rhombohedral CsGeBr3 (R3m), -2% biaxial strain in the (0001) plane by DFT-PBE (remark: doubtful) => mean atomic volume 38 Å3/atom
Hf2TaS3Se3 (P3m1), -3.6% biaxial strain in the (0001) plane by DFT-PBEsol => average DOS within approximately ±0.2 eV of the Fermi level 0.313 states/eV per atom
Y2ScAlO6 (Fm-3m, #225) by DFT-PBE => mean atomic volume 11 Å3/atom
WMoO6 (P4cc, #103), -0.8% biaxial strain in the (001) plane by HSE06@PBE => calculated E_g^dir 2.533 eV
β-GeTe by PBE0 => calculated energy band gap 1.0 eV; vs experiment: GeTe (R3m): optical gap 0.8 eV (crystalline, approximate absorption edge, probably Burstein-shifted above the true gap)
Hf2CN (R-3m), +3% biaxial strain in the (11-20) plane by DFT-PBEsol => average DOS within approximately ±0.2 eV of the Fermi level 0.240 states/eV per atom, avg. Fermi velocity v_F 8.650 10⁵ m/s, strain energy 36.49 meV per atom, average in-plane normal stress (+ tensile, − compressive) 15.93 GPa
Mn2PBr (P3m1, #156) by DFT (LDA) => net magnetic moment μ 0.1 μB/atom
MnP-type FeAs, -0.75% biaxial strain in the (100) plane by DFT-PBE (remark: doubtful) => average DOS within approximately ±0.2 eV of the Fermi level 0.204 states/eV per atom
Au2In (P63/mmc, #194), at 10 GPa by MACE-MPA-0 (machine-learned potential) => mean atomic volume 18 Å3/atom
AgNiPCl (R3m, #160) by DFT (LDA) => avg. Fermi velocity v_F 2.381 10⁵ m/s
Hf2S2SeTe (Pm), -1% uniaxial strain along [010] by PBE+D3(BJ) (remark: doubtful: the average over energy may be far from the value at the Fermi level itself, and can even change the other way) => average DOS within approximately ±0.4 eV of the Fermi level 0.331 states/eV per atom
Pt2Pd3Ge2Sn3 (P3m1, #156) by DFT (r2SCAN) => mean atomic volume 20 Å3/atom